Au7Rh (Fm-3m, #225), in the Ir7Rh lattice / PBEsol / total EPC strength λ 0.114 / electronic mean free path at room temperature 28.84 nm
SnHg2TeSSe (P2_1, #4) / PET-MAD-S 1.6 (machine-learned potential) (remark: without LO-TO splitting) / highest-frequency Γ mode without LO–TO splitting 277 cm^-1
KCuH2 (C2/m, #12), +2% axial strain in the [001] direction / PET-MAD-S 1.6+D3(BJ) (machine-learned potential) / atomic volume 15 Å3/atom
SnSb2S2Te2 (R3m) / LDA / bulk modulus 45 GPa
C38-type manganese aluminum germanide, +1% axial strain in the [001] direction / r2SCAN (remark: without LO-TO splitting) / highest-frequency Γ mode without LO–TO splitting 333 cm^-1
CuSc2ZrO (P4/mmm, #123) / LDA / formation enthalpy -1.4 eV atom⁻¹
MgCuPdZn (F-43m) / MACE-MPA-0 (machine-learned potential) / Voigt–Reuss–Hill shear modulus 24.10 GPa / VRH Young's modulus 66.54 GPa / C11 99.18 GPa / C12 89.57 GPa / C44 59.28 GPa / isotropic Poisson ratio (VRH) 0.381
Sn2Si3 (R3m, #160) / PET-OMat-S (machine-learned potential) / orientation-averaged phonon thermal conductivity at room temperature 33.38 W m⁻¹ K⁻¹ / lattice contribution to the thermal conductivity normal to the c axis at room temperature 37.92 W m⁻¹ K⁻¹ / κL along the c axis at room temperature 24.31 W m⁻¹ K⁻¹ / average κL at room temperature (isotopically pure) 37.60 W m⁻¹ K⁻¹
MgLiVO4 (Cmcm), at 5 GPa / r2SCAN / wavenumber of the lowest-lying optical phonon at the Brillouin zone centre (negative if imaginary) 113.3 cm^-1 / mean high-frequency relative permittivity 3.466 / n∞ (orientational average) 1.862
BeHg5Se4Te2 (P3m1, #156) / LDA / formation enthalpy -0.1 eV atom⁻¹
wurtzite CdSe (P63mc), +1.12% shear strain between [1-100] and [0001] / r2SCAN (remark: doubtful) / lattice contribution to the thermal conductivity normal to the c axis at room temperature 7.358 W m⁻¹ K⁻¹; vs observed: unstrained CdSe (hexagonal, point group 6mm, P63mc): thermal conductivity 6.2 W/(m K) (single crystal, in the basal plane, 293 K)
Y2AlN3 (Immm), +2.4% biaxial strain in the (010) plane / r2SCAN / atomic volume 13 Å3/atom
GaAlAsBi (P3m1, #156) / PBEsol / bulk modulus 54 GPa
CsKGeCl6 (F-43m, #216) / r2SCAN / formation enthalpy -1.6 eV atom⁻¹
inverse Heusler Mn2NiGa (F-43m) / PET-OMat-S (machine-learned potential) / atomic volume 12 Å3/atom
MgCuNi2C (P4/mmm, #123) / r2SCAN / DOS within ~0.2 eV of EF 0.506 states/eV per atom / Voigt–Reuss–Hill shear modulus 70.63 GPa / VRH Young's modulus 186.5 GPa / C11 341.5 GPa / C12 110.8 GPa / C13 89.32 GPa
CaSn2S3 (P-3m1, #164) / PBEsol / wavenumber of the lowest-lying optical phonon at the Brillouin zone centre (negative if imaginary) 58.11 cm^-1
Sr2H3Br (P-3m1, #164) / r2SCAN+D3(BJ) (remark: doubtful) / ne − no -0.075
InLaTe2 (R3m, #160) / LDA (remark: doubtful: it includes the strain energy of another functional's geometry) / formation enthalpy -0.9 eV atom⁻¹
Ni3C (R-3c) / rMS-RPBEl / atomic volume 10 Å3/atom
K2Ag2SeTe (P-6m2, #187) / r2SCAN (remark: without LO-TO splitting) / highest-frequency Γ mode without LO–TO splitting 160 cm^-1
Ta3VC2Si2 (Pm, #6) / PBEsol / bulk modulus 209 GPa
orthorhombic potassium niobium oxide, (001)-plane biaxial strain: -1.2% / HSE06 / calculated bandgap 3.5 eV
LiHg2BSe4 (I-4, #82), (001)-plane biaxial strain: -3% / PBE0 / calculated bandgap 2.4 eV